Calculated properties

Task: estimate the rev-vdW-DF2 result for a free-standing 2D crystal of SiC (P-6m2, no. 187) (1-layer).
Answer: cleavage energy 0.44 J/m²

Task: estimate the MACE-MPA-0 (machine-learned potential) result for In$_2$GaAlO$_6$ (Cm, no. 8).
Answer: shear modulus (Hill average) 58.90 GPa, Young's modulus (Hill average) 153.8 GPa, highest zone-centre vibration of the computed cell 722.9 cm⁻¹, energy of mixing from Ga3AlO6 and In3AlO6 in the Cm structure -60.37 meV/atom, Poisson's ratio (Hill average) 0.305 and longitudinal speed of sound in a polycrystal 6.127 km/s